1. amorphous SiOₓ with x = 1.75 (modelled as Si40O70), reaction Si-Si + HCl → Si-Cl + H-Si of one molecule with one Si-Si bond, at one 2.38 Å bond picked as typical, with the attacked Si bonded to 3 O and 1 Si, and the leaving Si to 3 O and 1 Si at angles of 107°, 108° and 118° to the bond: transition-state theory on r²SCAN+rVV10 (remark: not checked against measurements; the glass is a bond-switching model; other bonds change too; no tunnelling or back reaction) log10 of the frequency factor in s⁻¹ at 25 °C, zero-point term included 12.9, log10 of the reaction rate constant k in s⁻¹ at 400 °C, starting from the molecular precursor state beside the bond 0.8, log10 per-bond rate (s⁻¹, equilibrated with 1 bar of gas, 400 °C) -5.8, log10 of the frequency factor in s⁻¹ at 400 °C, zero-point term included 12.4, log10 of the reaction rate constant k in s⁻¹ at 900 °C, starting from the molecular precursor state beside the bond 5.6, log10 per-bond rate (s⁻¹, equilibrated with 1 bar of gas, 900 °C) -0.9
2. GeS2 with an amorphous structure, reaction S-S + HCl → S-Cl + H-S of one molecule with one S-S bond, single 2.05 Å S–S bond, a low-TS choice, attacked S linked to 1 S and 1 Ge, leaving S linked to 1 S and 1 Ge at an angle of 100° to the bond: transition-state theory on r²SCAN+rVV10 (remark: not checked against measurements; a learned potential made the glass; the highest of 2 saddles; rough, as the saddle's unstable mode wasn't resolved; the attacked bond doesn't fully break; no tunnelling or back reaction) log10 of the frequency factor in s⁻¹ at 900 °C, zero-point term included 11.6
3. Ta3N5 with an amorphous structure, reaction Ta-N + H2 → Ta-H + H-N of one molecule with one Ta-N bond, at one 2.2 Å bond selected for low transition-state and product energies, attacked Ta coordinated by 6 N, leaving N by 3 Ta, Ta–N–Ta angles of 94° and 172° to the breaking bond: transition-state theory on r²SCAN+rVV10 (remark: not checked against measurements; a learned potential made the glass; the attacked bond doesn't fully break; no tunnelling or back reaction) log10 of the frequency factor in s⁻¹ at 25 °C, zero-point term included 13.1, log10 of the frequency factor in s⁻¹ at 400 °C, zero-point term included 12.8, log10 of the frequency factor in s⁻¹ at 900 °C, zero-point term included 12.6
4. Si4O5N2 with an amorphous structure, reaction Si-N + HCl → Si-Cl + H-N of one molecule with one Si-N bond, for a single 1.84 Å bond selected for a low-lying final state, target Si attached to 3 O and 1 N, leaving N 3-fold coordinated by Si at 110° and 142° to the bond: transition-state theory on r²SCAN+rVV10 (remark: not checked against measurements; a learned potential made the glass; no tunnelling or back reaction) log10 of the frequency factor in s⁻¹ at 900 °C, zero-point term included 13.3
5. porous organosilicate glass (SiCOH) with two methyl groups to three Si (modelled as Si27C18O45H54), reaction Si-O + CH3OH → Si-OCH3 + H-O of one molecule with one Si-O bond, at one 1.62 Å bond picked as typical, with the attacked Si bonded to 3 O and 1 C, and the leaving O to 2 Si at an angle of 150° to the bond: transition-state theory on r²SCAN+rVV10 (remark: not checked against measurements; the glass is a bond-switching model; no tunnelling or back reaction) log10 of the frequency factor in s⁻¹ at 25 °C, zero-point term included 12.9, log10 of the reaction rate constant k in s⁻¹ at 400 °C, starting from the molecular precursor state beside the bond -0.3, log10 per-bond rate (s⁻¹, equilibrated with 1 bar of gas, 400 °C) -4.5, log10 of the frequency factor in s⁻¹ at 400 °C, zero-point term included 12.0, log10 of the reaction rate constant k in s⁻¹ at 900 °C, starting from the molecular precursor state beside the bond 4.7, log10 per-bond rate (s⁻¹, equilibrated with 1 bar of gas, 900 °C) -0.3
6. amorphous Si28B24N54C8H10 cell representing SiBCN with 8 at.% H, reaction Si-N + CH3OH → Si-OCH3 + H-N of one molecule with one Si-N bond, attack at the Si of one SiN4 unit, 1.79 Å bond taken as typical, leaving N shared by 3 Si at 114° and 132° to this bond: transition-state theory on r²SCAN+rVV10 (remark: not checked against measurements; the glass is a bond-switching model; other bonds change too; the attacked bond doesn't fully break; no tunnelling or back reaction) log10 of the frequency factor in s⁻¹ at 25 °C, zero-point term included 13.2, log10 of the frequency factor in s⁻¹ at 400 °C, zero-point term included 12.4, log10 of the frequency factor in s⁻¹ at 900 °C, zero-point term included 12.1
7. amorphous Hf2Si2O5N2, reaction Hf-N + H2 → Hf-H + H-N of one molecule with one Hf-N bond, at one 2.41 Å bond picked as typical, with the attacked Hf bonded to 5 O and 3 N, and the leaving N to 2 Si and 2 Hf at angles of 90°, 97° and 129° to the bond: transition-state theory on r²SCAN+rVV10 (remark: not checked against measurements; a learned potential made the glass; other bonds change too; rough, as the saddle's unstable mode wasn't resolved; the attacked bond doesn't fully break; the product is barely a minimum; no tunnelling or back reaction) log10 of the frequency factor in s⁻¹ at 25 °C, zero-point term included 12.6, log10 of the frequency factor in s⁻¹ at 400 °C, zero-point term included 12.4, log10 of the frequency factor in s⁻¹ at 900 °C, zero-point term included 12.2
8. amorphous sp²-bonded BN, reaction B-N + H2S → B-SH + H-N of one molecule with one B-N bond, at one 1.51 Å bond picked as typical, with the attacked B bonded to 3 N, and the leaving N to 3 B at angles of 102° and 125° to the bond: transition-state theory on r²SCAN+rVV10 (remark: not checked against measurements; the glass is a bond-switching model; the highest of 3 saddles; rough, as the saddle's unstable mode wasn't resolved; a higher saddle may lie on the way; no tunnelling or back reaction) log10 of the frequency factor in s⁻¹ at 25 °C, zero-point term included 11.6, log10 of the reaction rate constant k in s⁻¹ at 400 °C, starting from the molecular precursor state beside the bond -10.7, log10 per-bond rate (s⁻¹, equilibrated with 1 bar of gas, 400 °C) -18.3, log10 of the frequency factor in s⁻¹ at 400 °C, zero-point term included 12.0, log10 of the reaction rate constant k in s⁻¹ at 900 °C, starting from the molecular precursor state beside the bond -0.9, log10 per-bond rate (s⁻¹, equilibrated with 1 bar of gas, 900 °C) -8.5
9. amorphous As2Se3, reaction As-Se + H2 → As-H + H-Se of one molecule with one As-Se bond, at one 2.67 Å bond picked for a low transition state, with the attacked As bonded to 3 Se, and the leaving Se to 2 As at an angle of 108° to the bond: transition-state theory on r²SCAN+rVV10 (remark: not checked against measurements; a learned potential made the glass; no tunnelling or back reaction) log10 of the frequency factor in s⁻¹ at 25 °C, zero-point term included 12.8, log10 of the reaction rate constant k in s⁻¹ at 400 °C, starting from the molecular precursor state beside the bond 5.7, log10 per-bond rate (s⁻¹, equilibrated with 1 bar of gas, 400 °C) -2.5, log10 of the frequency factor in s⁻¹ at 400 °C, zero-point term included 12.4, log10 of the reaction rate constant k in s⁻¹ at 900 °C, starting from the molecular precursor state beside the bond 8.3, log10 per-bond rate (s⁻¹, equilibrated with 1 bar of gas, 900 °C) 1.5
10. Si-rich a-SiN:H with 13 at.% H (Si52N56H16 model), reaction Si-N + HBr → Si-Br + H-N of one molecule with one Si-N bond, single representative site, d(Si–N) = 1.75 Å, attacked Si coordination: 1 H + 3 N, leaving N coordination: 3 Si, ∠Si–N–Si = 108° and 133° to the breaking bond: transition-state theory on r²SCAN+rVV10 (remark: not checked against measurements; the glass is a bond-switching model; the highest of 2 saddles; no tunnelling or back reaction) log10 of the frequency factor in s⁻¹ at 25 °C, zero-point term included 14.2, log10 of the reaction rate constant k in s⁻¹ at 400 °C, starting from the molecular precursor state beside the bond 9.8, log10 per-bond rate (s⁻¹, equilibrated with 1 bar of gas, 400 °C) -12.1, log10 of the frequency factor in s⁻¹ at 400 °C, zero-point term included 13.5, log10 of the reaction rate constant k in s⁻¹ at 900 °C, starting from the molecular precursor state beside the bond 11.2, log10 per-bond rate (s⁻¹, equilibrated with 1 bar of gas, 900 °C) -4.7
11. amorphous organosilicate dielectric (SiCOH) averaging 0.33 methyl groups per silicon atom (simulated as Si30C10O55H30), reaction Si-CH3 + HBr → Si-Br + CH4 of one molecule with one Si-CH3 bond, at a typical Si–C linkage of 1.83 Å, target Si bonded to 3 O and 1 C, leaving C to 3 H and 1 Si, with Si–C–X angles of 110°, 111° and 111°: transition-state theory on r²SCAN+rVV10 (remark: not checked against measurements; the glass is a bond-switching model; no tunnelling or back reaction) log10 of the frequency factor in s⁻¹ at 900 °C, zero-point term included 12.6